Simulation summary

## bulk HfF4 (space group C2/c), etch reaction HfF4(s) + CH4(g) → HfF3(CH3)(g) + HF(g)
ωB97M-V//r2SCAN+rVV10 results
remark: only r2SCAN+rVV10 has a lab check's verdict
overall ΔE per removed atom: 4.98 eV

## HfF₄(100) + 1 HfF₄ unit, reaction Hf* + 4 F* + 3 Sn(acac)2(g) → HfF(acac)3(g) + 3 SnF(acac)(g) at the added Hf atom (originally bonded to 6 F), periodic surface cell, 1.52 nm² in area
HSE06-D3(BJ)//r2SCAN+rVV10 results
remark: r2SCAN+rVV10 missed its lab check on which materials etch
overall ΔE per removed atom: 0.76 eV